Simulation summary

We ran PET-OMat-S (machine-learned potential) on Sr2Pt4Zn3Al (P-4m2, No. 115) and found that its elastic constant C44 is 30.74 GPa and its ν_VRH is 0.367.

We ran MACE-MPA-0 (machine-learned potential) on Ba5O4 (I4/m, No. 87) and found that its elastic constant C44 is 28.55 GPa, its ν_VRH is 0.255, its aggregate compressional wave velocity VP is 3.396 km/s, its polycrystalline shear wave velocity is 1.948 km/s and its θD from the mean sound velocity is 217.8 K.

We ran PET-MAD-S 1.6 (machine-learned potential) on Sc5Cu4Al (P4/mmm, No. 123) and found that its elastic constant C44 is 50.13 GPa, its ν_VRH is 0.270, its aggregate compressional wave velocity VP is 5.409 km/s, its polycrystalline shear wave velocity is 3.034 km/s and its θD from the mean sound velocity is 387.5 K.

When Fe6Co3Pt2Ni (P4mm, No. 99) is calculated with SevenNet-0 (machine-learned potential), the elastic constant C44 is 80.34 GPa and the ν_VRH is 0.304.

When K3Ag3As2 (R-3m, No. 166) is calculated with r²SCAN, the elastic constant C44 is 13.27 GPa, the ν_VRH is 0.303, the aggregate compressional wave velocity VP is 3.100 km/s, the polycrystalline shear wave velocity is 1.649 km/s and the θD from the mean sound velocity is 181.4 K.

When CoPd4Ni3 (P3m1, No. 156) is calculated with EAM (force field), the elastic constant C44 is 45.09 GPa, the ν_VRH is 0.352, the aggregate compressional wave velocity VP is 4.721 km/s, the polycrystalline shear wave velocity is 2.258 km/s and the θD from the mean sound velocity is 320.2 K.

When Co2Ni (I41/amd) is calculated with PET-OMat-S (machine-learned potential), the elastic constant C44 is 141.1 GPa, the ν_VRH is 0.274, the aggregate compressional wave velocity VP is 5.815 km/s, the polycrystalline shear wave velocity is 3.243 km/s and the θD from the mean sound velocity is 486.2 K.

We ran PET-OMat-S (machine-learned potential) on Ni8P (I4/mmm, No. 139) and found that its elastic constant C44 is 97.94 GPa, its ν_VRH is 0.367, its aggregate compressional wave velocity VP is 5.715 km/s, its polycrystalline shear wave velocity is 2.622 km/s and its θD from the mean sound velocity is 399.9 K.

We ran SevenNet-0 (machine-learned potential) on RbCaCO3F (P-6m2, No. 187) and found that its elastic constant C44 is 19.57 GPa, its ν_VRH is 0.295, its aggregate compressional wave velocity VP is 5.049 km/s, its polycrystalline shear wave velocity is 2.721 km/s and its θD from the mean sound velocity is 361.5 K.

When MgHg2ZnS4 (P3m1) is calculated with PET-MAD-S 1.6 (machine-learned potential), the elastic constant C44 is 15.42 GPa and the ν_VRH is 0.362.

We ran PET-OMat-S (machine-learned potential) on Mn2VGeN (I4/mcm) and found that its elastic constant C44 is 61.21 GPa, its ω_max(Γ) of the simulation cell is 608.1 cm-1, its ν_VRH is 0.267, its aggregate compressional wave velocity VP is 5.625 km/s, its polycrystalline shear wave velocity is 3.171 km/s and its θD from the mean sound velocity is 467.5 K.

We ran PET-OMat-S (machine-learned potential) on Hf2CrN3 (I4/mmm) and found that its elastic constant C44 is 96.11 GPa, its ν_VRH is 0.268, its aggregate compressional wave velocity VP is 6.010 km/s, its polycrystalline shear wave velocity is 3.384 km/s and its θD from the mean sound velocity is 504.6 K.